Crystal, Space group, Case, Theory, Result
orthorhombic titanium monosilicide, "Pnma, No. 62", "chromium diffusing by the vacancy mechanism, on Ti's site, paired with a vacancy of Ti, axes b < c < a", RPBE on r2SCAN geometries, "m_Cr, lowest-energy state 1.79 μB"
V2AlC, P63/mmc, Cr on Al's site, RPBE on r2SCAN geometries, Cr magnetic moment 2.30 μB
WC, P-6m2, "Cr migration by the vacancy mechanism, on W's site, paired with a vacancy of W", PBEsol on r2SCAN geometries, Cr magnetic moment at the saddle point 0 μB